First-principles data

| Compound | Space group | System | Method | Remark | Result |
|---|---|---|---|---|---|
| N$_{2}$O* → NO* + N* on Ru(0001) precovered with 5.9 CH$_{3}$/nm² | - | periodic surface cell of 1.02 square nanometres | harmonic transition-state theory on optB88-vdW//rev-vdW-DF2 | the same calculation in rev-vdW-DF2 missed its lab check on clean surfaces' barriers | log10 of the forward rate constant in s⁻¹ at 200 °C 9.8; log10 of the forward rate constant in s⁻¹ at 300 °C 10.2; log10 of the forward rate constant in s⁻¹ at 400 °C 10.5; log10 of the backward rate constant in site⁻¹ s⁻¹ at 300 °C and unit coverages -7.0; log10 of the probability of reaction per impinging gas molecule at 300 °C, provided the layer does not block it 0.0 |
| bixbyite indium(III) oxide | Ia$\bar{3}$ | Os replacing In, charge +3, spin 1, on the In site with 6 O at a mean 2.19 Å, about C2 symmetry, nucleus: O with 1 Os at 1.85 Å and 3 In at 2.38 to 2.44 Å, 1.85 Å from the atom with the most spin, mean of 2 alike | r2SCAN on HSE06 geometries | in a test radical the isotropic part was over 25% off the all-electron value | isotropic hyperfine interaction with the oxygen-17 nucleus -8.22 MHz; ¹⁷O anisotropic HFCC A$_{aniso}$ (A∥ = A$_{iso}$ + 2A_aniso) -8.51 MHz |
| In-P hydrolysis step in acidic wet etching of InP (modeled by the In(OH)$_{2}$(H$_{2}$O)-PH$_{2}$ cluster) with aqueous H$_{3}$O⁺ | - | hydrolytic pathway, 1 M etchant, 6 added explicit waters | B3LYP-D4/C-PCM | this method missed its lab check; the metal has fewer neighbors than in many solids, so may react far more easily than its film; the metal may hold too few waters; ωB97M-V's barriers on metals are below measured ones | G(top) − G(bottom) at 25 °C for the two points that set the ωB97M-V barrier 70.3 kJ/mol |
| uncoated wurtzite-phase ZnO (10$\bar{1}$0) | - | ordered monolayer of the phosphonic acid C10H6F17O3P (R-PO(OH)2 → RPO3H* + H*, R = 1H,1H,2H,2H-perfluorodecyl, H* on a surface anion), packing density 2.39 molecules/nm², 2 per supercell | BEEF-vdW on rev-vdW-DF2 geometries | not checked against measurements | per-molecule reaction energy ΔE$_{r}$ (from the uncoated surface and gaseous reactant, ΔE$_{r}$ < 0 favorable) -3.76 eV |
| wet-etch step in which aqueous F⁻ with NH$_{4}$⁺ cleaves the Si-Si bond of SiH$_{2}$F-SiH$_{3}$ (cluster model of Si) | - | 3 more waters included explicitly, 1 mol dm⁻³ etchant with its components already associated, proceeds associatively, not by the lowest path found | ωB97M-V/C-PCM//B3LYP-D4 | this method missed its lab check; rough, as a constrained structure stands in for a saddle | Δ‡G at 25 °C (greatest increase from the reactants or any preceding local minimum) 60.4 kJ/mol |
| surface reaction Al(CH$_{3}$)$_{3}$(a) → Al(CH$_{3}$)$_{2}$(a) + CH$_{3}$(a) on Al-terminated Al$_{3}$Ti(110) with Cl preadsorbed at 10.0 atoms nm⁻² | - | periodic surface cell of 1.4 square nanometres | rev-vdW-DF2 | this method puts whole depositions too far uphill; the surface itself rearranges; the layer rearranges into a lower form than its reference; an adsorbed state may be short-lived; the layer has a lower arrangement that the search missed; may include a further rebuilding of the surface | reaction energy with each species adsorbed separately 0.07 eV |
| amorphous In-Ga oxide (In:Ga = 1:2) | - | O atom (bonded to 1 In and 2 Ga; to 3 Ga without the defect; 1.69 Å from the defect) at an O vacancy with one H 4.3 Å away (charge +1; as H on metal; the missing O was bonded to 1 In and 2 Ga; the metals nearest to the vacant site are Ga at 1.9 Å, In at 2.0 Å, Ga at 2.3 Å, In at 2.9 Å and Ga at 3.5 Å) | r²SCAN | such values missed their lab check; a learned potential made the glass | ¹⁷O QCC (C_Q) 5.88 MHz; electric field gradient asymmetry parameter 0.69 |
| zero-bias MIM junction of FE Hf$_{0.5}$Zr$_{0.5}$O$_{2}$(001) (Pca2_1) with W(110) on both sides | - | 8 cation planes thick, ordered alloy, bcc W strained to fit the film, abrupt single-domain model, polarization counted from cubic fluorite, with Mg in place of all the outermost cations and 1 O removed for each outermost cation at its top interface, polarized toward the top interface, at the interface that the polarization points away from | r2SCAN+rVV10 | not checked against measurements; the film became distorted at an interface | surface density of contacts between the film's O and the electrode's W 18.9 per nm²; shortest distance from a film oxygen atom to an electrode tungsten atom 2.06 angstrom; average O–W contact length (O in the film, W in the electrode) 2.17 angstrom; surface density of contacts between the film's Zr and the electrode's W 13.9 per nm²; shortest distance from a film zirconium atom to an electrode tungsten atom 2.95 angstrom; average Zr–W contact length (Zr in the film, W in the electrode) 3.42 angstrom |